Calculated properties

trigonal Rb6TeSe5 (P31m)
functional: SevenNet-0+D3(BJ) (machine-learned potential)
remark: doubtful: it relaxed to a cell whose proportions differ from the given one's by over 8%
formation energy per atom: -0.97 eV atom⁻¹

Ti3FeRh2 (P4/mmm), (101) surface, 11.2 Å film
functional: DFT-HSE06
calculated band gap: 0.00 eV

Ta4NbW5 (Cmmm)
functional: DFT-PBEsol
mean density of states in a window of roughly ±0.4 eV centred on E_F: 0.689 states/eV per atom
max. Γ phonon freq. (computed cell): 231.5 1/cm

tetragonal Ni2PdIrSi2 (P4mm)
functional: SevenNet-l3i5 (machine-learned potential)
compression modulus: 251 GPa

CsTlZn2Sb2 (P-3m1), (11-20) surface, 4.5 Å film
functional: HISS
electron affinity χ: 2.62 eV

La3Ag2Al7 (R-3m), Pb substituting for Ag, 1 in 8
functional: r²SCAN+rVV10
mean density of states in a window of roughly ±0.4 eV centred on E_F: 0.359 states/eV per atom

tetragonal PbHg2BeS4 (P-42m)
functional: DFT-r2SCAN
absorption edge at α = 10 μm⁻¹: 1.800 eV
spectral reflectance at 589 nm: 26.31 %
589 nm refractive index: 3.045
k at 589 nm: 0.409
193 nm refractive index: 2.028
k at 193 nm: 1.554

Sc2HfIn3 (P4/mmm), (110) surface, 8.9 Å film
functional: DFT-HSE06
work function Φ: 3.78 eV

cubic CrSc2H6 (Fm-3m), Mo_{Cr}, on 1 of 4 sublattice sites
functional: DFT (LDA)
remark: doubtful: it includes the strain energy of another functional's geometry
energy of substitution: 0.51 eV

monoclinic Cd4S3Te (Cm)
functional: GW (G₀W₀@HSE06)
median energy of optical excitations: 6.268 eV

orthorhombic Sn2Ni (010) surface (Pnma), 4.0 Å thick
functional: DFT-PBEsol
remark: doubtful
mean density of states in a window of roughly ±0.2 eV centred on E_F: 0.729 states/eV per atom

tetragonal AlWNbTi (P4mm)
functional: r²SCAN+D3(BJ)-ATM
calculated band gap: 0.00 eV